First-principles data

Q: What does r2SCAN meta-GGA give for Rh2TbSi2 in #139?
A: The density is 8.59 g/cm³, the energy above competing phases is -99 meV/atom and the states at Fermi level is 0.44 per eV per atom.

Q: What does r2SCAN meta-GGA give for CaMn4Al8H in I4/mmm?
A: The density is 3.88 g/cm³, the cohesive energy is 3.54 eV/atom and the states at Fermi level is 0.326 per eV per atom.

Q: What does r2SCAN meta-GGA give for Eu2NF2 in #156?
A: The density is 7.44 g/cm³, the energy above competing phases is 119 meV/atom, the cohesive energy is 4.97 eV/atom and the states at Fermi level is 1.34 per eV per atom.

Task: estimate the DFT (PBE) result for SrPd2P2 in I4/mmm.
Answer: density 6.71 g/cm³, energy above competing phases -5 meV/atom, cohesive energy 4.04 eV/atom and states at Fermi level 0.39 per eV per atom

Task: estimate the DFT (PBEsol) result for PtYGe2 in #71.
Answer: density 9.41 g/cm³ and states at Fermi level 0.33 per eV per atom

Task: estimate the r2SCAN meta-GGA result for CdPtBa in #129.
Answer: density 9.01 g/cm³, cohesive energy 3.59 eV/atom and states at Fermi level 0.22 per eV per atom

Task: estimate the r2SCAN meta-GGA result for zircon-type holmium(III) phosphate.
Answer: density 6.11 g/cm³ and energy above competing phases -192 meV/atom

Q: What does r2SCAN meta-GGA give for SnNi6Te2 in #107?
A: The density is 8.86 g/cm³, the energy above competing phases is 38 meV/atom, the cohesive energy is 4.11 eV/atom and the states at Fermi level is 0.56 per eV per atom.

Q: What does r²SCAN+rVV10 give for LiZrTe2 in P-3m1?
A: The density is 5.94 g/cm³, the energy above competing phases is -3 meV/atom, the cohesive energy is 4.27 eV/atom and the states at Fermi level is 0.49 per eV per atom.

Task: estimate the r2SCAN meta-GGA result for Pt5TiP in #123.
Answer: density 16.45 g/cm³, energy above competing phases 4 meV/atom, cohesive energy 5.94 eV/atom and states at Fermi level 0.50 per eV per atom

Task: estimate the r²SCAN+rVV10 result for CdCs2Br6 in #10.
Answer: density 4.13 g/cm³ and cohesive energy 2.60 eV/atom

Q: What does r2SCAN meta-GGA give for CaLi in #221?
A: The density is 1.21 g/cm³, the energy above competing phases is 20 meV/atom, the cohesive energy is 1.83 eV/atom and the states at Fermi level is 0.82 per eV per atom.

Q: What does DFT (PBE) give for Rh6Ge4Bi in #187?
A: The density is 10.58 g/cm³, the energy above competing phases is 14 meV/atom, the cohesive energy is 5.15 eV/atom and the states at Fermi level is 0.48 per eV per atom.

Task: estimate the r²SCAN+rVV10 result for Y4C2PI in #166.
Answer: density 5.25 g/cm³, energy above competing phases -2 meV/atom and cohesive energy 5.80 eV/atom

Task: estimate the r2SCAN meta-GGA result for Cu2NaSi in #194.
Answer: density 4.00 g/cm³, energy above competing phases 22 meV/atom, cohesive energy 3.45 eV/atom and states at Fermi level 0.29 per eV per atom

Q: What does r2SCAN meta-GGA give for K5Na(IO3)6 in P3 (no spin)?
A: The density is 4.00 g/cm³ and the cohesive energy is 3.12 eV/atom.